First-principles data

Formula	System	Theory	Remark	Result
GaN (gallium nitride)	B_Ga–N_i center, charge +2, Cs symmetry, local vibrational mode: the 9th highest of 11, in a phonon gap	DFT (r2SCAN)	-	proportion of the vibrational mode's kinetic energy localised on the nitrogen of the defect 0.26; normalized kinetic energy distribution (KED) weight in the mode for a neighboring N atom 1.47 Å away from the defect's B 0.19; normalized kinetic energy distribution (KED) weight in the mode for a neighboring N atom 1.46 Å away from the defect's B 0.13; fractional contribution to the mode kinetic energy from the greater contributor of 2 nitrogen atoms 1.40 Å from the defect's nitrogen 0.10; fraction of the mode's kinetic energy on an N atom 1.40 Å from the defect N (smaller fraction of 2 such atoms) 0.10; proportion of the vibrational mode's kinetic energy localised on the boron of the defect 0.08
InP (indium phosphide)	P_In–H_i center, charge +1, C3v symmetry, local vibrational mode: the 9th highest of 9 found about its light atoms, 2-fold degenerate, in a phonon gap	DFT (r2SCAN)	further local modes may be missing	proportion of the vibrational mode's kinetic energy localised on the phosphorus of the defect 0.22; fraction of the mode's kinetic energy on one P atom 2.27 Å from the defect P (largest among 3 such atoms) 0.09; 2nd largest fractional contribution to the kinetic energy of the mode among the 3 phosphorus atoms 2.27 Å from the defect's phosphorus atom 0.09; weight in the mode's kinetic energy distribution (KED) of a single P at 2.27 Å from the defect P, 3rd highest of 3 such atoms 0.09; mode kinetic energy fraction on the top contributor of 4 nearby In atoms 0.04; fraction of the mode's kinetic energy on a nearby In atom (2nd largest contribution among 4 such atoms) 0.04
ZnO (zinc oxide)	S_O–V_Zn center, charge -2, Cs symmetry, local vibrational mode: the 3rd highest of 4 found about its light atoms, mainly a stretch of Zn-S, in a phonon gap	DFT (r2SCAN)	-	proportion of the vibrational mode's kinetic energy localised on the sulfur of the defect 0.40; kinetic energy fraction of the mode localized on a Zn neighbor at 2.26 Å from the defect S 0.17; fraction of the mode's kinetic energy on a nearby O atom 0.06; mode kinetic energy fraction on the top contributor of 4 nearby Zn atoms 0.04; fraction of the mode's kinetic energy on a nearby Zn atom (2nd largest contribution among 4 such atoms) 0.03; fraction of the mode's kinetic energy on a nearby Zn atom (3rd largest contribution among 4 such atoms) 0.03
ferroelectric orthorhombic hafnium oxide	Al_Hf–Si_Hf center, charge -1, C1 symmetry, local vibrational mode: the 2nd highest of 3, mainly a stretch of O-Si	DFT (r2SCAN)	-	normalized kinetic energy distribution (KED) weight in the mode for a neighboring O atom 1.66 Å away from the defect's Si 0.56; normalized kinetic energy distribution (KED) weight in the mode for a neighboring O atom 1.64 Å away from the defect's Si 0.19; proportion of the vibrational mode's kinetic energy localised on the silicon of the defect 0.16; normalized kinetic energy distribution (KED) weight in the mode for a neighboring O atom 1.68 Å away from the defect's Si 0.03